Calculated properties

the gas-phase dissociative ionization e⁻ + Sn(SH) → Sn + SH⁺ + 2 e⁻ by B2GP-PLYP-D3(BJ)//ωB97X-D3(BJ) (remark: not checked against measurements; an atom's spin-orbit lowering may be too small) → thermodynamic threshold (T = 0 K) 13.28 eV
gas-phase dissociative ionization e⁻ + WCpH → WCp⁺ + H + 2 e⁻ by ωB97M-V//ωB97X-D3(BJ) (remark: not checked against measurements; a ground state's spin is unsure) → thermodynamic threshold (T = 0 K) 9.83 eV
electron attachment to an isolated ZrH3(SH) molecule with dissociation into neutral ZrH3 and the SH⁻ anion by r²SCAN-D4//ωB97X-D3(BJ) (remark: not checked against measurements) → thermodynamic threshold (T = 0 K) 1.80 eV
dissociative attachment process e + MoO2Cl2(AsH3) → Cl + MoO2Cl(AsH3)⁻ in the gas phase by r²SCAN-D4//ωB97X-D3(BJ) (remark: not checked against measurements; a ground state's spin is unsure) → thermodynamic threshold (T = 0 K) 1.89 eV
the gas-phase dissociative ionization e⁻ + SiEt3Cl → SiEt2Cl + C2H5⁺ + 2 e⁻ by B2GP-PLYP-D3(BJ)//ωB97X-D3(BJ) (remark: not checked against measurements) → thermodynamic threshold (T = 0 K) 11.80 eV
gas-phase dissociative ionization e⁻ + SiH(NMe2)2 → SiH(NMe2)⁺ + NMe2 + 2 e⁻ by r²SCAN-D4//ωB97X-D3(BJ) (remark: not checked against measurements) → thermodynamic threshold (T = 0 K) 10.05 eV
gas-phase dissociative electron attachment e⁻ + Nb(NtBu)H2 → NbH2 + NtBu⁻ by PBE0-D3(BJ)//ωB97X-D3(BJ) (remark: not checked against measurements) → thermodynamic threshold (T = 0 K) 5.29 eV
ionizing electron–CH2FCN collision producing CH2F + CN⁺ + 2e in the gas phase, parent molecule: fluoroacetonitrile by r²SCAN-D4//ωB97X-D3(BJ) → thermodynamic threshold (T = 0 K) 18.67 eV
dissociative ionization of gaseous NCl2Br into NCl2 + Br⁺ + 2 e⁻ by electron impact by CCSD(T)//ωB97X-D3(BJ) (remark: not checked against measurements) → thermodynamic threshold (T = 0 K) 12.72 eV
gas-phase dissociative electron attachment e⁻ + Ta(iPr)F4 → TaF4 + iPr⁻ by r²SCAN-D4//ωB97X-D3(BJ) (remark: not checked against measurements) → thermodynamic threshold (T = 0 K) 2.99 eV
the gas-phase dissociative electron attachment e⁻ + Sn(OH)(dmamp) → Sn(dmamp) + OH⁻, dmamp: 1-dimethylamino-2-methyl-2-propoxo by ωB97M-V//ωB97X-D3(BJ) (remark: not checked against measurements) → thermodynamic threshold (T = 0 K) 2.50 eV
gas-phase dissociative ionization e⁻ + InF3(SMe2) → InF3⁺ + Me2S + 2 e⁻ by PBE0-D3(BJ)//ωB97X-D3(BJ) (remark: not checked against measurements) → thermodynamic threshold (T = 0 K) 14.08 eV
dissociative attachment process e + WO2Br → O + WOBr⁻ in the gas phase by ωB97M-V//ωB97X-D3(BJ) (remark: not checked against measurements; a ground state's spin is unsure) → thermodynamic threshold (T = 0 K) 4.99 eV
dissociative electron ionisation of an isolated GaCl2(PH3) molecule into GaCl(PH3)⁺, atomic chlorine and 2 outgoing electrons by CCSD(T)//ωB97X-D3(BJ) (remark: not checked against measurements) → thermodynamic threshold (T = 0 K) 10.64 eV
the gas-phase dissociative electron attachment e⁻ + Ge2H4 → GeH2GeH + H⁻, parent molecule: digermene by B2GP-PLYP-D3(BJ)//ωB97X-D3(BJ) (remark: not checked against measurements) → thermodynamic threshold (T = 0 K) 2.29 eV
gas-phase dissociative ionization e⁻ + BH2(SiMe3) → BH(SiMe3) + H⁺ + 2 e⁻ by r²SCAN-D4//ωB97X-D3(BJ) (remark: not checked against measurements) → thermodynamic threshold (T = 0 K) 17.69 eV
gas-phase dissociative ionization e⁻ + SnMe(NH2) → SnMe⁺ + NH2 + 2 e⁻ by PBE0-D3(BJ)//ωB97X-D3(BJ) (remark: not checked against measurements) → thermodynamic threshold (T = 0 K) 9.93 eV
reaction Ru(CO)2(N2)(g) + e⁻ → Ru(CO)2⁻(g) + N2⁺(g) + e⁻ by PBE0-D3(BJ)//ωB97X-D3(BJ) (remark: not checked against measurements) → thermodynamic threshold (T = 0 K) 15.27 eV
gas-phase formation of the bare Ga⁺ ion via e⁻ + Ga(OAc) → Ga⁺ + OAc + 2e⁻ by PBE0-D3(BJ)//ωB97X-D3(BJ) (remark: not checked against measurements) → thermodynamic threshold (T = 0 K) 10.55 eV
e + Ag(NH3) → NH3+ + Ag- + e (ion-pair production, gas phase) by B2GP-PLYP-D3(BJ)//ωB97X-D3(BJ) (remark: not checked against measurements) → thermodynamic threshold (T = 0 K) 9.14 eV
dissociative electron capture by gaseous TaOCl to give TaCl + O⁻ by PBE0-D3(BJ)//ωB97X-D3(BJ) (remark: not checked against measurements; a ground state's spin is unsure; lacks the spin-orbit correction) → thermodynamic threshold (T = 0 K) 6.85 eV
gas-phase dissociative ionization e⁻ + thiophene → C4H3S (SMILES [c]1ccsc1) + H⁺ + 2 e⁻ by ωB97M-V//ωB97X-D3(BJ) (remark: not checked against measurements) → thermodynamic threshold (T = 0 K) 18.42 eV
dissociative attachment process e + SiH3O → H + Si(O)H2⁻ in the gas phase, parent molecule: siloxy radical by B2GP-PLYP-D3(BJ)//ωB97X-D3(BJ) (remark: not checked against measurements) → thermodynamic threshold (T = 0 K) 0.41 eV
the gas-phase dissociative electron attachment e⁻ + ReOF5 → ReOF4 + F⁻ by B2GP-PLYP-D3(BJ)//ωB97X-D3(BJ) (remark: not checked against measurements) → thermodynamic threshold (T = 0 K) -0.46 eV